When monoclinic Y2Pt3 in C2/m is calculated with r²SCAN, the stiffness coefficient c44 is 67.0 GPa, the stiffness coefficient c55 is 27.7 GPa, the stiffness coefficient c66 is 47.6 GPa, the stiffness coefficient c15 is 2.8 GPa, the stiffness coefficient c25 is 1.5 GPa and the stiffness coefficient c35 is -6.1 GPa. When Nb2C in Pnma is calculated with r²SCAN, the stiffness coefficient c44 is 81.7 GPa, the stiffness coefficient c55 is 141 GPa and the stiffness coefficient c66 is 123 GPa. We ran r²SCAN on Sc2Mg8Ag in P4/mmm and found that its stiffness coefficient c11 is 88.7 GPa, its stiffness coefficient c12 is 11.7 GPa, its stiffness coefficient c13 is 40.1 GPa, its stiffness coefficient c33 is 57.6 GPa, its stiffness coefficient c44 is 38.7 GPa and its stiffness coefficient c66 is 25.4 GPa. When Zr6C3N2 in C2/m is calculated with r²SCAN, the stiffness coefficient c44 is 143 GPa, the stiffness coefficient c55 is 148 GPa, the stiffness coefficient c66 is 142 GPa, the stiffness coefficient c15 is -3.8 GPa, the stiffness coefficient c25 is 6.5 GPa and the stiffness coefficient c35 is -1.0 GPa. When rhombohedral PuSe in R-3m is calculated with r²SCAN, the stiffness coefficient c11 is 113 GPa, the stiffness coefficient c12 is 14.5 GPa, the stiffness coefficient c13 is 54.8 GPa, the stiffness coefficient c33 is 108 GPa, the stiffness coefficient c44 is 73.5 GPa and the stiffness coefficient c14 is -32.2 GPa. We ran r²SCAN on monoclinic ScHf5N3 in C2/m and found that its stiffness coefficient c46 is 54.5 GPa. When orthorhombic Ho2Rh3Sn5 in Cmc2_1 is calculated with r²SCAN, the stiffness coefficient c44 is 37.8 GPa, the stiffness coefficient c55 is 54.7 GPa and the stiffness coefficient c66 is 46.6 GPa. When ZrPd in Cmcm is calculated with r²SCAN, the stiffness coefficient c11 is 169 GPa, the stiffness coefficient c12 is 102 GPa, the stiffness coefficient c13 is 138 GPa, the stiffness coefficient c22 is 228 GPa, the stiffness coefficient c23 is 125 GPa and the stiffness coefficient c33 is 219 GPa. When LaRh2Cu3 in P6/mmm is calculated with r²SCAN, the stiffness coefficient c11 is 164 GPa, the stiffness coefficient c12 is 125 GPa, the stiffness coefficient c13 is 99.4 GPa, the stiffness coefficient c33 is 247 GPa and the stiffness coefficient c44 is 54.2 GPa. When Ca3Ir2Ga3 in Pnma is calculated with r²SCAN, the stiffness coefficient c11 is 109 GPa, the stiffness coefficient c12 is 66.3 GPa, the stiffness coefficient c13 is 53.0 GPa, the stiffness coefficient c22 is 145 GPa, the stiffness coefficient c23 is 53.1 GPa and the stiffness coefficient c33 is 87.3 GPa. We ran r²SCAN on BaCa6Mg2 in C2/m and found that its stiffness coefficient c44 is 14.8 GPa, its stiffness coefficient c55 is 11.8 GPa, its stiffness coefficient c66 is 16.7 GPa, its stiffness coefficient c15 is -6.1 GPa, its stiffness coefficient c25 is -0.5 GPa and its stiffness coefficient c35 is 7.0 GPa. We ran r²SCAN+rVV10 on monoclinic Y4BiPSe2 in P2/m and found that its stiffness coefficient c44 is 65.4 GPa, its stiffness coefficient c55 is 61.8 GPa, its stiffness coefficient c66 is 51.2 GPa, its stiffness coefficient c15 is -21.2 GPa, its stiffness coefficient c25 is 21.2 GPa and its stiffness coefficient c35 is 1.6 GPa. When orthorhombic ZrTiTe in Pnma is calculated with r²SCAN, the stiffness coefficient c44 is 70.7 GPa, the stiffness coefficient c55 is 43.4 GPa and the stiffness coefficient c66 is 93.8 GPa. When gamma-Li3PO4 is calculated with r²SCAN, the stiffness coefficient c11 is 134 GPa, the stiffness coefficient c12 is 65.2 GPa, the stiffness coefficient c13 is 39.1 GPa, the stiffness coefficient c22 is 131 GPa, the stiffness coefficient c23 is 47.8 GPa and the stiffness coefficient c33 is 124 GPa. We ran r²SCAN+U on monoclinic La2MgMoO6 in P2_1/c and found that its stiffness coefficient c11 is 263 GPa, its stiffness coefficient c12 is 133 GPa, its stiffness coefficient c13 is 106 GPa, its stiffness coefficient c22 is 213 GPa, its stiffness coefficient c23 is 95.6 GPa and its stiffness coefficient c33 is 264 GPa. When Ca3AuGa2 in Cmmm is calculated with r²SCAN (remark: elastically unstable), the stiffness coefficient c11 is 82.9 GPa, the stiffness coefficient c12 is 19.2 GPa, the stiffness coefficient c13 is 39.8 GPa, the stiffness coefficient c22 is 83.3 GPa, the stiffness coefficient c23 is 33.0 GPa and the stiffness coefficient c33 is 66.8 GPa.